Task: estimate the DFT (LDA) result for the (110) surface of Ti2MoPd [Fm-3m] (11.0 Å film).
Answer: computed band gap 0.00 eV

Task: estimate the DFT-PBEsol result for the (110) surface of Cu1 Ga1 Ge1 [F-43m] (8.2 Å film).
Answer: density of states within about 0.2 eV of the Fermi level 0.294 states/eV per atom

Q: What does DFT-PBEsol give for Ag2CuSiS4 [I-4] (remark: doubtful: the average over energy may be far from the value at the Fermi level itself, and can even change the other way)?
A: The density of states within about 0.4 eV of the Fermi level is 0.541 states/eV per atom.

Q: What does hybrid DFT (HSE06) give for a neutral vacancy on the Y sublattice (17-fold site) in Al2 Y3 Zn9 [C2/m] (28-atom cell, from the pure elements) (remark: doubtful: it includes the strain energy of another functional's geometry)?
A: The formation energy is 3.45 eV.